When Sr replacing Ag in AgCuGa2O4 (space group #187) (in the growth regime where the defect forms most readily) is calculated with r²SCAN with HSE06 band edges, the formation energy with Fermi level in mid gap is 2.92 eV.